{"formula": "wurtzite ZnO", "sg": "P63mc", "case": "(10-10) surface, 8.5 Å film", "lab value": "electron affinity = 4.6 eV (single crystal, (10-10) face, sputtered and annealed, extrapolated to time zero after annealing, ARUPS)", "xc": "PBE+D3", "CBM depth below vacuum [eV]": 4.78}
{"formula": "rhombohedral scandium aluminate (ScAlO3)", "sg": "R-3", "case": "(11-20)-oriented surface, 7.5 Å film", "xc": "DFT-LDA", "CBM depth below vacuum [eV]": 3.16}
{"formula": "2H-aluminum nitride(11-20)", "case": "6.2 Å film", "lab value": "AlN (P63mc): electron affinity = 1.9 eV", "xc": "HSE06@PBE", "CBM depth below vacuum [eV]": 2.68}
{"formula": "zinc-blende SiGe", "sg": "F-43m", "case": "(110) surface, 4.0 Å film, hydrogen-capped", "xc": "DFT-LDA", "CBM depth below vacuum [eV]": 3.10}
{"formula": "trigonal zinc silicon nitride (ZnSiN2)", "sg": "P3m1", "case": "(11-20)-oriented surface, 4.6 Å film", "xc": "PW91", "CBM depth below vacuum [eV]": 4.45}
{"formula": "orthorhombic copper metasilicate (CuSiO3)", "sg": "Pmma", "case": "two-dimensional structure, 1 layer", "xc": "DFT-LDA", "remark": "not the ground state", "CBM depth below vacuum [eV]": 6.39}
{"formula": "CdGeBrCl5", "case": "sheet", "xc": "GGA-PBE", "remark": "doubtful", "CBM depth below vacuum [eV]": 4.95}
{"formula": "4H-silicon carbide(10-10)", "sg": "P63mc", "case": "5.3 Å film, hydrogen-capped", "xc": "DFT-LDA", "CBM depth below vacuum [eV]": 2.18}
{"formula": "B1 barium oxide(001)", "case": "8.4 Å film", "lab value": "BaO (Fm-3m): electron affinity = 1 eV", "xc": "HSE", "CBM depth below vacuum [eV]": 0.90}
{"formula": "orthorhombic barium germanate(001)", "case": "6.4 Å film", "xc": "PBE0@PBE", "remark": "doubtful: the k-mesh, or the interpolation on it, may be too coarse", "CBM depth below vacuum [eV]": 0.97}
{"formula": "Sr2ZrSnO6", "sg": "P4/mbm", "case": "(100) surface, 11.6 Å film", "xc": "r²SCAN", "CBM depth below vacuum [eV]": 3.28}
{"formula": "tungsten disulfide (WS2)", "case": "two-dimensional structure", "xc": "GGA-PBE", "CBM depth below vacuum [eV]": 3.91}